Simulation summary

ωB97M-V//ωB97X-D3(BJ) predicts that the gas-phase dissociative electron attachment e⁻ + SiEtF → SiF⁻ + C2H5 (remark: not checked against measurements) has a minimum energy thermochemically required for the reaction at 0 K of 2.34 eV.

r2SCAN predicts that an In atom (with a share of the trapped electrons; neighbours O at 2.12, 2.16, 2.33 and 2.39 Å; nearest metal Ga at 2.64 Å; 2.3 Å from the defect) at an O vacancy holding one H (charge -1; as H on metal; the missing O was bonded to 2 In and 2 Zn; nearest metals Zn at 2.0 Å, In at 2.3 Å, In at 2.4 Å, Ga at 2.5 Å and Zn at 2.6 Å) in amorphous phase of In-Ga-Zn-O with 3:1:1 cation stoichiometry (remark: such values missed their lab check, which had only other elements; a learned potential made the glass; it may ionize in a larger cell; metals trap two of the electrons, and in HSE06 such forms are almost never as stable as charge +1; the sign means little, as η is near 1) has a ¹¹⁵In quadrupolar coupling constant C_Q of 292 MHz and an asymmetry parameter η of the electric field gradient tensor of 0.89.

PBE0-D3(BJ) on r2SCAN+rVV10 geometries predicts that one Ar atom in AlN in non-crystalline form (bottleneck site of one supercell, within a ring formed by 5 Al and 5 N atoms, centred 1.34 Å from the closest atom of the undistorted network, shortest contact Ar···Al = 2.21 Å) (remark: not checked against measurements; a learned potential made the glass; bonds of the glass change; a lower path may be missing) has a gas permeation barrier, taken as the maximum insertion energy along the easiest path through the glass with respect to the free gas of 7.03 eV and a diffusion activation energy ED (maximum along the most favourable pathway through the glass, measured from the most stable site) of 5.02 eV.

HSE06 on r2SCAN geometries predicts that aluminum diffusing by the vacancy mechanism in niobium nitride [P-6m2, No. 187] (substituting for N, as a complex with a vacant N site) (remark: not checked against measurements; an upper bound; a hybrid on so coarse a k-mesh is unreliable in a metal; activation energies built on it missed their lab check) has a migration barrier within the (001) plane of 3.61 eV.